Calculated properties

Be2 Zn1 (No. 227)
functional: N12
formation energy: 0.10 eV/atom

Be2 P4 Si1 Sn1 (No. 82)
functional: MACE-MPA-0 (machine-learned potential)
formation energy: -0.31 eV/atom

Cd2 Mg1 O6 W1 (No. 146)
functional: LDA
remark: doubtful: it includes the strain energy of another functional's geometry
formation energy: -2.16 eV/atom

Sr3MgCo2O6 (C2)
functional: r2SCAN
remark: not the ground state
formation energy: -2.30 eV/atom

ordered ZrAl0.5In0.5 (No. 139)
functional: PBEsol
formation energy: -0.41 eV/atom

Al3GaTe4 (Pm-3m)
functional: HSE06
formation energy: -0.26 eV/atom

Ca2 Mg2 S1 Se3 (No. 38)
functional: HSE06
formation energy: -1.76 eV/atom

Cu2InAlTeSe3 (P1)
functional: MACE-MPA-0+D3(BJ) (machine-learned potential)
formation energy: -0.42 eV/atom

B1 Ca1 N2 Na1 (No. 119)
functional: PET-OMAD-S (machine-learned potential)
formation energy: -0.92 eV/atom

Sr1 Zn5 (No. 191)
functional: SOGGA11
formation energy: -0.19 eV/atom

double perovskite Sr2MgMoO6 (No. 87)
functional: r2SCAN
formation energy: -2.90 eV/atom

Ge3Pb3C2 (Pmm2)
functional: r2SCAN
formation energy: 0.55 eV/atom

Ba2 La1 Nb1 O6 (No. 148)
functional: LDA
remark: doubtful: it includes the strain energy of another functional's geometry
formation energy: -3.35 eV/atom

K3 Nb1 O9 Ta2 (No. 65)
functional: SevenNet-l3i5 (machine-learned potential)
formation energy: -2.59 eV/atom

K2 Li2 O4 Pt1 (No. 12)
functional: SevenNet-0 (machine-learned potential)
formation energy: -1.33 eV/atom

Al6 Ga3 Hf1 Zr2 (No. 69)
functional: r2SCAN
formation energy: -0.51 eV/atom